Q: What does DFT-PBEsol give for Br substituting for Te (4-fold site) in Tl2Te3 (C2/m) (1 in 18) (remark: doubtful)?
A: The energy of substitution is -0.63 eV.

Q: What does PET-MAD-S 1.6 (machine-learned potential) give for Bi substituting for In (next to 2 Sb and 4 Se) in In2SbSe (P4/mmm) (1 in 16)?
A: The energy of substitution is 0.42 eV.

Task: estimate the BEEF-vdW result for Si(Al) (4-fold site) in Ba4CaInAl5 (P-6m2) (substituted fraction x = 1/20).
Answer: energy of substitution -0.06 eV

Q: What does DFT (r2SCAN) give for Sc(Ge) in scheelite ZrGeO4 (substituted fraction x = 1/8)?
A: The energy of substitution is -2.36 eV.

Q: What does DFT-PBEsol give for Fe(Ti) in TiRh3 (Pm-3m) (substituted fraction x = 1/8)?
A: The energy of substitution is 2.51 eV.

Task: estimate the DFT (r2SCAN) result for Pd(Ni) in BaNi2Cu3 (Cmcm) (substituted fraction x = 1/8).
Answer: energy of substitution -0.60 eV

Q: What does DFT (LDA) give for Si substituting for Sb in CsNaSb (I4/mmm) (1 in 10) (remark: doubtful: it includes the strain energy of another functional's geometry)?
A: The energy of substitution is 1.93 eV.

Q: What does vdW-DF2 give for Cl substituting for Se (site 2 of 2) in SeS (P212121) (1 in 16) (remark: doubtful: it includes the strain energy of another functional's geometry)?
A: The energy of substitution is -0.01 eV.

Task: estimate the DFT-PBEsol result for Ge(Si) in SnSiO4 (Cmmm) (substituted fraction x = 1/4).
Answer: energy of substitution 2.67 eV

Q: What does mBEEF give for Ag substituting for In in Ca5In (P4/mmm) (1 in 4) (remark: doubtful: it includes the strain energy of another functional's geometry)?
A: The energy of substitution is 0.50 eV.

Task: estimate the DFT-PBEsol result for Ag(Bi) in Ga2SnBi2 (I4/mmm) (substituted fraction x = 1/10).
Answer: energy of substitution 0.29 eV

Task: estimate the hybrid DFT (HSE06) result for P substituting for O (4-fold site) in La4Ti3O12 (R-3) (1 in 24).
Answer: energy of substitution 6.45 eV

Q: What does DFT (LDA) give for N(O) in K2SO3 (P-3m1) (substituted fraction x = 1/18) (remark: doubtful: it includes the strain energy of another functional's geometry)?
A: The energy of substitution is 4.37 eV.

Q: What does MACE-MPA-0+D3(BJ) (machine-learned potential) give for S substituting for O (5-fold site) in Ba2LaNbO6 (C2/m) (1 in 24)?
A: The energy of substitution is 2.94 eV.

Task: estimate the PET-OMat-S (machine-learned potential) result for S(Se) (next to 1 Ir and 2 Sn) in IrSnSe4 (C2/m) (substituted fraction x = 1/24) (remark: doubtful: it includes the strain energy of another functional's geometry).
Answer: energy of substitution 0.00 eV

Q: What does DFT-PBEsol give for La(Ba) in Ba2NbIrO6 (Fm-3m) (substituted fraction x = 1/6)?
A: The energy of substitution is 0.37 eV.

Q: What does PET-OMat-S (machine-learned potential) give for Si(As) in ScPd4As2 (P4_2/mnm) (substituted fraction x = 1/8)?
A: The energy of substitution is -0.66 eV.

Q: What does vdW-DF2 give for Sb(Pt) (next to 6 S) in a sheet of Pt3SeS5 (substituted fraction x = 1/9) (remark: doubtful: it includes the strain energy of another functional's geometry)?
A: The energy of substitution is 0.89 eV.

Q: What does DFT-PBEsol give for Se(O) (3-fold site) in K2Li2RhO4 (C2/m) (substituted fraction x = 1/16)?
A: The energy of substitution is 2.71 eV.

Q: What does DFT (r2SCAN) give for Mo(Ta) in KLa2TaO6 (R3) (substituted fraction x = 1/4)?
A: The energy of substitution is 4.13 eV.

Q: What does MS2 give for Au(Ge) in GeS2 (I-42d) (substituted fraction x = 1/10) (remark: doubtful: it includes the strain energy of another functional's geometry)?
A: The energy of substitution is 3.44 eV.

Task: estimate the r2SCAN+rVV10 result for Pt(Ni) in ZrFeNi4 (F-43m) (substituted fraction x = 1/16).
Answer: energy of substitution -0.63 eV

Task: estimate the r2SCAN+D3(BJ)+SOC result for Ga(In) in LaPd9In2 (P4/mmm) (substituted fraction x = 1/4) (remark: doubtful: it includes the strain energy of another functional's geometry).
Answer: energy of substitution 0.18 eV

Task: estimate the PET-OMAD-S (machine-learned potential) result for Hf(Sc) in ScIn (P4/mmm) (substituted fraction x = 1/16).
Answer: energy of substitution 0.71 eV

Task: estimate the DFT (r2SCAN) result for Cs(Rb) in RbCuO2 (C2/c) (substituted fraction x = 1/8).
Answer: energy of substitution 0.05 eV

Q: What does r2SCAN+rVV10 give for Au(Co) (next to 1 Co, 2 Fe, 7 Ni and 2 Pd) in Fe3Co3PdNi9 (Pm) (substituted fraction x = 1/6) (remark: doubtful: it includes the strain energy of another functional's geometry)?
A: The energy of substitution is 0.47 eV.

Task: estimate the r2SCAN+SOC result for Cu(Pt) in Y4PtAl3 (Pmm2) (substituted fraction x = 1/4).
Answer: energy of substitution 2.28 eV

Q: What does BEEF-vdW give for Sn(Zn) in kesterite Cu2ZnGeTe4 (substituted fraction x = 1/4) (remark: doubtful: it includes the strain energy of another functional's geometry)?
A: The energy of substitution is 1.17 eV.

Task: estimate the hybrid DFT (HSE06) result for Bi(Si) (site 2 of 2) in ScSi2NbO8 (I-4) (substituted fraction x = 1/4) (remark: doubtful: it includes the strain energy of another functional's geometry).
Answer: energy of substitution 7.30 eV

Q: What does DFT (r2SCAN) give for Cu substituting for Zn in CaZnSi (P63/mmc) (1 in 8)?
A: The energy of substitution is 0.12 eV.

Task: estimate the hybrid DFT (HSE06) result for Rb(Cs) (next to 2 Cs and 8 I) in Cs3LaI6 (P4_2/m) (substituted fraction x = 1/12).
Answer: energy of substitution 0.18 eV

Task: estimate the DFT-PBEsol result for Cs(Ba) in BaAg3In4 (P4/mmm) (substituted fraction x = 1/4).
Answer: energy of substitution 1.75 eV